Calculated properties

Calculations on rhombohedral Ra4SbP3H4 in No. 160 with PBEsol yield an elastic stiffness constant C13 of 20.93 GPa, an elastic stiffness constant C33 of 36.07 GPa, an elastic stiffness constant C44 of 21.37 GPa, a Poisson's ratio ν_H in the Hill approximation of 0.279, a longitudinal sound speed in the polycrystalline material of 2.978 km/s and a transverse wave speed c_T in a polycrystalline solid of 1.648 km/s.
With PBEsol, we obtain for tetragonal Ca3BiBrCl2 in No. 123 an elastic stiffness constant C13 of 10.02 GPa, an elastic stiffness constant C33 of 81.03 GPa, an elastic stiffness constant C44 of 14.62 GPa, a Poisson's ratio ν_H in the Hill approximation of 0.239, a longitudinal sound speed in the polycrystalline material of 4.033 km/s and a transverse wave speed c_T in a polycrystalline solid of 2.363 km/s.
Calculations on rhombohedral CaLa2SnO6 in No. 146 with PBEsol yield an elastic stiffness constant C13 of 66.93 GPa, an elastic stiffness constant C33 of 105.2 GPa, an elastic stiffness constant C44 of 55.97 GPa, a Poisson's ratio ν_H in the Hill approximation of 0.287, a longitudinal sound speed in the polycrystalline material of 5.366 km/s and a transverse wave speed c_T in a polycrystalline solid of 2.933 km/s.
Calculations on tetragonal NaLiTe in No. 131 with PBEsol yield an elastic stiffness constant C13 of 15.50 GPa, an elastic stiffness constant C33 of 39.66 GPa, an elastic stiffness constant C44 of 9.27 GPa, a Poisson's ratio ν_H in the Hill approximation of 0.295, a longitudinal sound speed in the polycrystalline material of 3.486 km/s and a transverse wave speed c_T in a polycrystalline solid of 1.880 km/s.